Computed values

According to hybrid DFT (HSE06), RaAgSF (space group P4/nmm) (+3% uniaxial strain along [001]) has an a-axis lattice constant of 4.299 Å, a c of 9.835 Å, a theoretical density of 7.034 g/cm3, a mean NN distance of 2.712 Å, a distance from fluorine to the closest atom in its first coordination shell of 2.723 Å and a maximum distance from F to its first-shell neighbors of 3.040 Å. According to optB88-vdW, Sc$_4$Li$_3$Zn (space group P4/mmm, tetragonal) has a near-Fermi-level density of states (DOS, window half-width ≈ 0.2 eV) of 1.342 states/eV per atom.